DFT results

crystal  symmetry  functional  formation energy [eV atom⁻¹]
Ga2Al4O8(O2)  Pnnm  DFT-r2SCAN  -2.6